Simulation summary

Formula	Symmetry	Case	Theory	Remark	Surface energy [J/m2]	observed
Pb7Sn8MoTe16	Fmm2	(11-1) surface	r2SCAN+rVV10	-	0.43	-
BeC2Y2(1 0 3) slab	#139	-	r2SCAN+rVV10	-	1.59	-
AlMnO5Si(1 1 0) slab	#58	-	r²SCAN	-	0.69	-
Hf3NZr(1 1 -1) slab	#8	-	r²SCAN	-	2.11	-
Cu3Au-type MgPt3(1 1 0) slab	-	-	r²SCAN	-	1.81	-
N4Ti3V(1 0 0) slab	#221	-	r²SCAN	-	1.51	-
GaSn2Ta5(2 1 1) slab	#140	-	r²SCAN	-	2.08	-
KN2W(3 0 1) slab	#122	-	r2SCAN+rVV10	-	0.69	-
Sm2PdGa3	Cm	(31-2) surface	r²SCAN	-	1.09	-
Zr4Pt2N	Fd-3m	(111) surface	r²SCAN	-	2.12	-
In2IrLi(1 1 1) slab	#225	alternative termination	r²SCAN	-	0.92	-
O4PbPt2(1 -1 0) slab	#2	-	r²SCAN	-	1.20	-
Ba3O8Ta2(11-23) slab	#166	-	r²SCAN	-	0.64	-
B2LaMgNi8(11-22) slab	#191	spin-unpolarized	r²SCAN	-	2.06	-
Co2Ge2Tm(1 0 5) slab	#139	-	r²SCAN	-	1.43	-
RhRuSc2(1 1 1) slab	#225	-	r²SCAN	-	2.14	-
PtSiSr(2 1 1) slab	#198	-	r²SCAN	-	1.18	-
NiAs-type titanium arsenide(10-10) slab	#194	-	r²SCAN	-	1.29	-
Cu3Se2Te2V(0 0 1) slab	#35	-	r2SCAN+rVV10	-	0.61	-
Ni3Pd4(3 1 -1) slab	#12	-	r²SCAN	-	1.55	-
gold(2 1 1) slab	-	-	RPBE	-	0.61	Au (fcc, Fm-3m): mean surface energy 1.4 J/m² (solid surface tension)
AlIrO4(0 1 0) slab	#65	-	r²SCAN	-	0.92	-
orthorhombic scandium tungstate(0 1 1) slab	-	-	r²SCAN	perhaps lowered by a distortion	0.55	-
H3La2Sb(01-12) slab	#164	-	r²SCAN	-	0.66	-
face-centered cubic ruthenium(1 1 0) slab	-	-	r²SCAN	-	2.99	-
TiV4W(1 0 0) slab	#216	-	r²SCAN	-	2.72	-
C4Nb5Zr(1 1 -2) slab	#12	-	LDA	-	2.39	-
CHo3O2(1 0 0) slab	#15	-	r²SCAN	-	1.50	-
cubic calcium hafnate(1 0 0) slab	-	-	r2SCAN+rVV10	-	0.94	-
C3SnTi4(0001) slab	#194	-	r2SCAN+rVV10	-	2.23	-
Cu2Se2SiTe2Zn(2 1 0) slab	#5	-	r2SCAN+rVV10	-	0.55	-
NbO4Sr2(1 0 0) slab	#64	-	r²SCAN	-	0.97	-